Computed values

amorphous SiO2 bearing 4.1 OH per nm², with adsorbed GaCl3, adsorbed without dissociation, 0.69/nm²
functional: ωB97M-V//r2SCAN+rVV10
remark: the same calculation in r2SCAN+rVV10 missed its lab check; one small patch, and a learned potential made the glass; counts from the monomer, though the vapour can be largely dimers; the surface is metastable, as it has a lower form
adsorption energy, defined as E(adsorbate/surface) − E(surface) − E(free adsorbate): -1.32 eV